Compound	Symmetry	Method	Formation energy [eV per atom]
K2TiMoN4	Pca21	HSE06	-0.76
RbBaSr3MgSbTe4	P4/nmm	r²SCAN	-1.67